Simulation summary

At the ωB97X-D3(BJ) level, Ni(TMEDA)Cl2 + SiH2Cl2 → NiH(TMEDA)Cl + SiHCl3 (ligand exchange, gas phase) (tmeda: tetramethylethylenediamine) (remark: a ground state's spin is unsure) shows a Ni-H distance (new bond in the first product) of 1.56 Å, a Ni-H Mayer bond order (new bond in the first product) of 0.90 and a Hirshfeld charge on the Ni in the first product of 0.18 e.
At the ωB97X-D3(BJ) level, gaseous NiHBr⁺ (doublet, rearranged, cation of: bromohydridonickel) shows a Ni-H distance of 2.965 Å, a Ni-Br distance of 2.400 Å and a Br-Ni-H angle of 28 degrees.
At the ωB97X-D3(BJ) level, the gas-phase ligand exchange NiCp2 + AlH3 → NiHCp + AlH2Cp shows a Ni-H distance (new bond in the first product) of 1.54 Å, a Ni-H Mayer bond order (new bond in the first product) of 0.97, a Hirshfeld charge on the Ni in the first product of 0.21 e, a Al-C distance (new bond in the second product) of 2.23 Å, a Al-C Mayer bond order (new bond in the second product) of 1.88 and a Hirshfeld charge on the Al in the second product of 0.40 e.